1. Na3Ba2CaP2As (space group Amm2): PBEsol formation energy -0.82 eV per atom
2. CaCuF6 (space group R-3): SevenNet-l3i5 (machine-learned potential) formation energy -2.19 eV per atom